{"compound": "Na3AgO2", "space_group": "Ibam", "system": "O vacancy", "method": "DD-RSH-CAM", "remark": "further charges may be stable", "double donor level (2+/1+) above Ev [eV]": 0.54, "double donor level (2+/1+) below Ec [eV]": 3.04, "donor level (1+/0) above Ev [eV]": 1.71, "donor level (1+/0) below Ec [eV]": 1.87}